When SnGeSi2O8 (Pm, no. 6) is calculated with DFT (r2SCAN), the directionally averaged hole effective mass (harmonic mean) is 1.388 m₀.
When As2TeSeBr2 (P1) is calculated with DFT (LDA) (remark: doubtful), the directionally averaged hole effective mass (harmonic mean) is 0.618 m₀.
We ran DFT-PBEsol on Ca4H6BrCl (C2/m, no. 12) (+3% uniaxial strain along [010]) and found that its directionally averaged hole effective mass (harmonic mean) is 0.209 m₀, its energy difference ΔE with respect to the unstrained lattice is 2.424 meV/atom and its σ_uniaxial (tensile > 0) is 2.123 GPa.
We ran r2SCAN+rVV10 on C10H10Cl2N2Pd (C2/m, no. 12) (remark: doubtful) and found that its directionally averaged hole effective mass (harmonic mean) is 4.801 m₀.